In3S5SeY3 (Cm, No. 8) by PET-OMat-S (machine-learned potential) (remark: doubtful: the cells may differ in a second way, such as a distortion that only some of them made, so their differences needn't come from the stated change) -> Hill shear modulus 13.33 GPa, aggregate Young's modulus Y (VRH) 32.32 GPa, energy relative to the composition-weighted average of YInSe2 and YInS2 in their R3m forms -1.189 meV/atom
Al4CaIrSi2 (P4/mmm, No. 123), point defect Ta_{Ca}, 1 in every 4 substituted by HSE06 -> substitutional energy 4.32 eV
CoHf2N2 (Fmmm, No. 69) by HSE06 -> largest on-site spin moment 1.227 μ_B
KNa2P, (110) film, about 8 Å thick (on the ordered crystal's own axes), with Li for the outermost Na by PBEsol -> electron affinity (EA) 2.93 eV
ordered Mg0.2Cd0.8S (R3m, No. 160) by MACE-MPA-0 (machine-learned potential) -> E_form -0.80 eV per atom
Ti2TaNbC4 (P4mm) by optB88-vdW -> mean density of states in a window of roughly ±0.4 eV centred on EF 0.289 states/eV per atom
Sb4Se3Te3 (Immm) by PET-OMAD-S (machine-learned potential) -> E_form -0.06 eV per atom
CsLiMoO4 (P63, No. 173) by r2SCAN (remark: doubtful) -> hole conductivity effective mass (directional harmonic mean) 6.412 m_0
Mo7CrN8 (P3m1), F substituting for N (site 4 of 4), 12.5% F by r2SCAN -> mean density of states in a window of roughly ±0.4 eV centred on EF 0.428 states/eV per atom
Al4GaNi18Si (I4/mmm, No. 139) by PBEsol -> net spin moment 0.14 μB per atom
FeLaSi2 (P21/m, No. 11) by r2SCAN -> mean density of states in a window of roughly ±0.4 eV centred on EF 0.527 states/eV per atom
Fe4Ge2Hf (P42/mnm, No. 136) by PBEsol -> bulk modulus B0 204 GPa
Au2Cu2LiZr (Imm2, No. 44) by r2SCAN -> E_form -0.26 eV per atom
Hg3Mg2SbTe6Zn2 (P1, No. 1), two widely spaced dopants by PET-OMAD-S (machine-learned potential) (remark: doubtful: the cells may differ in a second way, such as a distortion that only some of them made, so their differences needn't come from the stated change) -> pair interaction energy (negative = attractive) 0.396 eV
orthorhombic BaSi2 by GW (G0W0@r2SCAN) -> computed largest energy gap near the Fermi level 1.453 eV, computed energy separation between the highest filled and lowest empty states 1.453 eV; vs observed: band gap 1.3 eV (orthorhombic BaSi2 type, 300 K, indirect)
Sc10Ge3Te3 (P-62m), neutral Sc vacancy (next to 2 Ge, 10 Sc and 3 Te), 32-atom cell by vdW-DF3-opt2 -> mean density of states in a window of roughly ±0.4 eV centred on EF 0.898 states/eV per atom
CoNi5Rh4 (C2/m, No. 12), (100) face, film thickness 19.1 Å by r2SCAN -> average nearest-neighbor distance 2.504 Å, separation of the film's two opposite outermost atomic planes 17.87 Å, shortest interatomic contact 2.387 Å
Au3LaSr (Cmcm, No. 63) by HSE06 -> computed bandgap 0.00 eV
MoNb4, thin film exposing the (110) face, ~10 Å slab cut parallel to {310} of the cubic parent structure, with Ta occupying the outermost Nb sites by PBEsol -> mean density of states in a window of roughly ±0.2 eV centred on EF 1.041 states/eV per atom
AgCa3Pd2 (P4/mmm, No. 123), point defect Mg_{Ag}, 1 in every 4 substituted by N12 -> mean density of states in a window of roughly ±0.4 eV centred on EF 0.433 states/eV per atom
GeHf2SiTi (Pmc21, No. 26) by optB88-vdW -> E_form -0.67 eV per atom
LaY2In3 (P4/mmm), Hg substituting for In (14-fold site), 1 in 12 by BEEF-vdW -> mean density of states in a window of roughly ±0.4 eV centred on EF 0.707 states/eV per atom
VPd5 (Cmmm) by r2SCAN -> a-axis lattice constant 3.881 Å, cell length b 11.65 Å, lattice parameter c 3.891 Å, density 11.01 g/cm3, average nearest-neighbor distance 2.708 Å, shortest interatomic contact 2.700 Å
ordered Mg0.5Zn1.5LaGa2 (C222, No. 21) by r2SCAN -> mean density of states in a window of roughly ±0.4 eV centred on EF 0.308 states/eV per atom
ordered In0.875Ga0.125As0.75Sb0.25 (Pm, No. 6) by PBEsol -> bulk modulus B0 53 GPa
MoW3 (Fm-3m) by PBEsol -> atomic volume 15.6 Å³ per atom
Co2La2O5 (C2/c, No. 15) by HSE06 -> largest on-site spin moment 2.610 μ_B
Co6Ge2Si (P-62m, No. 189), point defect As_{Ge}, 1 in every 6 substituted by MS-PBEl (remark: doubtful: the cells may be in different spin or electronic states, so their differences needn't come from the stated change) -> mean density of states in a window of roughly ±0.4 eV centred on EF 0.652 states/eV per atom, spin polarisation of the electronic states near the Fermi level -54.71 %, M_tot per cell 19.94 μ_B, largest on-site spin moment 1.367 μ_B
CaHfO3 (Cmcm, No. 63), point defect La_{Ca} (4-fold site), 1 in every 8 substituted by HSE06 (remark: doubtful: it includes the strain energy of another functional's geometry) -> substitutional energy 1.25 eV
body-centered cubic V, (001) face, film thickness 5.9 Å by PBEsol -> specific surface energy 2.91 J/m²; vs observed: V (bcc, Im-3m): mean surface energy 2.5 J/m²
Cr3V5 (P4/mmm, No. 123) by PBEsol -> atomic volume 12.2 Å³ per atom
Ba7CaSr4 (P-3m1, No. 164), point defect La_{Sr} (site 1 of 2), 1 in every 16 substituted by r2SCAN (remark: doubtful) -> M_tot per cell 0.483 μ_B, largest on-site spin moment 0.315 μ_B